DFT results

Crystal & Case & Method & Bader charge of the reacting Sc atom at the transition state [e] & Bader charge of the reacting F atom at the transition state [e] & Bader charge of the reacting Si atom at the transition state [e] & Bader charge of the reacting Cl atom at the transition state [e] \\
\hline
5-fold site on the ScF3(100) surface & ligand transfer F* + SiCl(CH3)3 → Cl* + SiF(CH3)3, which hands Cl to a top Sc atom (originally bonded to 5 F), periodic surface cell, 1.62 nm² in area & r²SCAN+rVV10 & 2.25 & -0.80 & 2.89 & -0.70 \\